{"compound": "V6O7F5", "space_group": "No. 1", "method": "r2SCAN+U", "effective mass of electrons [m₀]": 5.00}
{"compound": "Li4ZrIrO6", "space_group": "No. 5", "method": "r2SCAN", "effective mass of electrons [m₀]": 8.30}